formula & symmetry & system & method & density of states within about 0.4 eV of the Fermi level [states/eV per atom] \\
\hline
Ti4Ir7Si6 & Im-3m & Nb substituting for Ti, 1 in 8 & hybrid DFT (HSE06) & 0.491 \\